First-principles data

Q: What does r2SCAN give for tetragonal Au2Tb5Sb [I4/mcm, No. 140]?
A: The electric field gradient (EFG) Vzz at antimony nuclei is -5.82 ×10²¹ V/m², the EFG asymmetry parameter η at the Sb site is 0.00, the unsigned quadrupole coupling constant (QCC) of Sb is 76.4 MHz and the highest Sb NQR frequency is 22.9 MHz.

Q: What does r2SCAN give for tetragonal AgIrMg2 [P4/mmm, No. 123]?
A: The electric field gradient (EFG) Vzz at magnesium nuclei is 0.50 ×10²¹ V/m², the EFG asymmetry parameter η at the Mg site is 0.00, the unsigned quadrupole coupling constant (QCC) of Mg is 2.39 MHz, the highest Mg NQR frequency is 0.718 MHz, the electric field gradient (EFG) Vzz at silver nuclei is -3.80 ×10²¹ V/m² and the EFG asymmetry parameter η at the Ag site is 0.00.

Task: estimate the r2SCAN+U result for trigonal CrMgLiF6 [P-31c, No. 163].
Answer: electric field gradient (EFG) Vzz at fluorine nuclei 8.74 ×10²¹ V/m² and EFG asymmetry parameter η at the F site 0.58

Task: estimate the r2SCAN+U result for orthorhombic MoZr2CeO8 [Cmmm, No. 65].
Answer: electric field gradient (EFG) Vzz at zirconium nuclei 8.63 ×10²¹ V/m², EFG asymmetry parameter η at the Zr site 0.07, unsigned quadrupole coupling constant (QCC) of Zr 36.7 MHz, highest Zr NQR frequency 11.0 MHz, electric field gradient (EFG) Vzz at molybdenum nuclei -17.6 ×10²¹ V/m² and EFG asymmetry parameter η at the Mo site 0.07

Q: What does r2SCAN give for YZn2Ge2 [Cmcm]?
A: The electric field gradient (EFG) Vzz at yttrium nuclei is 1.72 ×10²¹ V/m² and the EFG asymmetry parameter η at the Y site is 0.02.

Task: estimate the r2SCAN+rVV10 result for C22H34Co2N2O20 [P-1].
Answer: electric field gradient (EFG) Vzz at nitrogen nuclei -2.97 ×10²¹ V/m², EFG asymmetry parameter η at the N site 0.90, unsigned quadrupole coupling constant (QCC) of N 1.47 MHz and highest N NQR frequency 1.43 MHz

Q: What does r2SCAN give for monoclinic PtPdLa2O6 [C2/m, No. 12]?
A: The electric field gradient (EFG) Vzz at lanthanum nuclei is -16.1 ×10²¹ V/m², the EFG asymmetry parameter η at the La site is 0.87, the unsigned quadrupole coupling constant (QCC) of La is 80.2 MHz and the highest La NQR frequency is 15.8 MHz.

Task: estimate the r2SCAN result for monoclinic CeNa4O4 [C2/m, No. 12].
Answer: electric field gradient (EFG) Vzz at cerium nuclei 15.3 ×10²¹ V/m² and EFG asymmetry parameter η at the Ce site 0.18

Q: What does r2SCAN give for tetragonal SnCoTi4 [P4/mcc, No. 124]?
A: The electric field gradient (EFG) Vzz at titanium nuclei is 2.22 ×10²¹ V/m², the EFG asymmetry parameter η at the Ti site is 0.27, the unsigned quadrupole coupling constant (QCC) of Ti is 13.3 MHz, the highest Ti NQR frequency is 2.82 MHz, the electric field gradient (EFG) Vzz at cobalt nuclei is 1.80 ×10²¹ V/m² and the EFG asymmetry parameter η at the Co site is 0.00.

Task: estimate the r2SCAN result for tetragonal CeSrNa2F8 [I-4m2, No. 119].
Answer: electric field gradient (EFG) Vzz at strontium nuclei -1.68 ×10²¹ V/m², EFG asymmetry parameter η at the Sr site 0.00, unsigned quadrupole coupling constant (QCC) of Sr 12.4 MHz, highest Sr NQR frequency 2.06 MHz, electric field gradient (EFG) Vzz at cerium nuclei 0.11 ×10²¹ V/m² and EFG asymmetry parameter η at the Ce site 0.00

Task: estimate the r2SCAN result for monoclinic Rh2SrAs2 [P2_1/c, No. 14].
Answer: electric field gradient (EFG) Vzz at strontium nuclei -4.60 ×10²¹ V/m², EFG asymmetry parameter η at the Sr site 0.43, unsigned quadrupole coupling constant (QCC) of Sr 33.9 MHz and highest Sr NQR frequency 5.57 MHz

Task: estimate the r2SCAN result for Ni2AuSn2Sb2 [R-3m].
Answer: electric field gradient (EFG) Vzz at antimony nuclei 7.65 ×10²¹ V/m², EFG asymmetry parameter η at the Sb site 0.00, unsigned quadrupole coupling constant (QCC) of Sb 100 MHz and highest Sb NQR frequency 30.1 MHz